Calculated properties

| crystal | space group | case | theory | remark | μ_p in the photodiode [cm2/V·s] |
|---|---|---|---|---|---|
| In3AsP2 | Imm2 | wavelength: 670, thickness: 2000, diameter: 20, bias: 3, gap: HSE06, bands: semilocal, electron mobility: 15000 | AMSET (on r2SCAN's bands) | with an input set by hand | 168.3 |
| spinel cadmium aluminate | - | wavelength: 213, thickness: 1000, diameter: 30, bias: 2, gap: HSE06, bands: semilocal, hole mobility: 2 | a device simulation on DFT inputs | with an input set by hand | 2.0 |